[harmonic transition-state theory on RPBE//rev-vdW-DF2] scission of surface-bound SiIN(CH3)2 into surface-bound N(CH3)2 and SiI on the Si/Ti termination of Ti5Si3(0001) (remark: the program warned about an electronic state): log10 of the forward rate constant in s⁻¹ at 200 °C = 2.5, log10 of the forward rate constant in s⁻¹ at 300 °C = 4.4, log10 of the forward rate constant in s⁻¹ at 400 °C = 5.8, base-10 logarithm of the per-site reverse rate constant in s⁻¹ at 300 °C and unit coverages = 7.0
[harmonic transition-state theory on r2SCAN+rVV10//rev-vdW-DF2] the reaction Ru(C6H6)(tmm)* + O* → Ru(CH2C(CH)CH2)(C6H6)* + OH* on Ru(0001) precovered with 10.1 O per nm², 1.59 nm² cell, tmm: trimethylenemethane (remark: the same calculation in rev-vdW-DF2 missed its lab check on clean surfaces' barriers; may be too fast, as any rise to the separated fragments isn't counted): common logarithm of the rate constant of the forward reaction in s⁻¹ per site, at 200 °C and unit coverages = 2.8, common logarithm of the rate constant of the forward reaction in s⁻¹ per site, at 300 °C and unit coverages = 4.6, common logarithm of the rate constant of the forward reaction in s⁻¹ per site, at 400 °C and unit coverages = 5.9
[harmonic transition-state theory on rev-vdW-DF2] (CH3)2NNH2* → CH3N(CH2)NH2* + H* on Ir(111) already carrying 7.8 × 10¹⁴ NH/cm², surface cell area 1.03 nm² (remark: this method missed its lab check on clean surfaces' barriers; the layer has a lower arrangement that the search missed; may be too fast, as any rise to the separated fragments isn't counted): log10 of the forward rate constant in s⁻¹ at 200 °C = -1.2, log10 of the forward rate constant in s⁻¹ at 300 °C = 1.2, log10 of the forward rate constant in s⁻¹ at 400 °C = 2.9, log10 γ (reaction probability per gas-phase collision with the surface, no blocking by the layer, 300 °C) = -9.0
[harmonic transition-state theory on r2SCAN+rVV10//rev-vdW-DF2] elementary step *Al(CH3)2 + *MoO2I2 → *Al(CH3)2I + *MoO2I on the Mo(111) surface (remark: the same calculation in rev-vdW-DF2 missed its lab check on barriers; a bond is so stretched that an adsorbate may be little more than its pieces; the barrier may be far too high, as the path may not begin at the reactant's lowest pose; the path's real top is probably higher; only an estimate, as no saddle converged): common logarithm of the rate constant of the forward reaction in s⁻¹ per site, at 200 °C and unit coverages = -5.3, common logarithm of the rate constant of the forward reaction in s⁻¹ per site, at 300 °C and unit coverages = -2.3, common logarithm of the rate constant of the forward reaction in s⁻¹ per site, at 400 °C and unit coverages = -0.1
[harmonic transition-state theory on RPBE//rev-vdW-DF2] reaction Rh(cyclo[CCH2CH2CHCHCH2CH2CH])(Cp)* → Rh(Cp)* + cyclo[CCH2CH2CHCHCH2CH2CH]* on Rh(100) (remark: an adsorbate's ring lies on the surface, and has nearly left its metal; the barrier may be too low, as DFT didn't follow the whole path; the barrier may be far too high, as the path may not begin at the reactant's lowest pose): log10 of the forward rate constant in s⁻¹ at 200 °C = 3.3, log10 of the forward rate constant in s⁻¹ at 300 °C = 5.1, log10 of the forward rate constant in s⁻¹ at 400 °C = 6.3
[harmonic transition-state theory on RPBE//rev-vdW-DF2] Al(CH3CH(CH2)CH3)2(ads) + CuCl(ads) → Al(CH3CH(CH2)CH3)2Cl(ads) + Cu(ads) on θ-CuAl2(101) with mixed Al/Cu termination (remark: the saddle is only one stage's, and another may be higher; DFT didn't follow the whole path): common logarithm of the rate constant of the forward reaction in s⁻¹ per site, at 200 °C and unit coverages = 10.9, common logarithm of the rate constant of the forward reaction in s⁻¹ per site, at 300 °C and unit coverages = 11.0, common logarithm of the rate constant of the forward reaction in s⁻¹ per site, at 400 °C and unit coverages = 11.1, base-10 logarithm of the per-site reverse rate constant in s⁻¹ at 300 °C and unit coverages = 9.7
[harmonic transition-state theory on optB88-vdW//rev-vdW-DF2] Al(CH3)2Cl(ads) → Al(CH3)2(ads) + Cl(ads) on Al-terminated D023-ZrAl3(110) (remark: the same calculation in rev-vdW-DF2 missed its lab check on barriers): log10 of the forward rate constant in s⁻¹ at 200 °C = 11.5, log10 of the forward rate constant in s⁻¹ at 300 °C = 11.7, log10 of the forward rate constant in s⁻¹ at 400 °C = 11.9, base-10 logarithm of the per-site reverse rate constant in s⁻¹ at 300 °C and unit coverages = 11.7, reactive sticking coefficient at 300 °C (log10) = 0.0
[harmonic transition-state theory on optB88-vdW//rev-vdW-DF2] reaction Ni(tmeda)(CH3)Cl* → Ni(tmeda)Cl* + CH3* on Al-terminated NiAl(100), tmeda: tetramethylethylenediamine (remark: the same calculation in rev-vdW-DF2 missed its lab check on barriers; a bond is so stretched that an adsorbate may be little more than its pieces; the saddle has no imaginary mode on a rigid slab): log10 of the forward rate constant in s⁻¹ at 200 °C = 9.1, log10 of the forward rate constant in s⁻¹ at 300 °C = 9.7, log10 of the forward rate constant in s⁻¹ at 400 °C = 10.1